| compound | space group | system | theory | energy released on H2O uptake [eV per molecule] | H2O uptake by weight in the first reaction step [%] |
|---|---|---|---|---|---|
| C7Mg6Na2O21 | P-3c1, trigonal | species: H2O | HSE06 | 0.60 | 0.00 |
| Li6Tc3N6HF2 | P63/mcm | species: H2O | r2SCAN | 1.97 | 3.5 |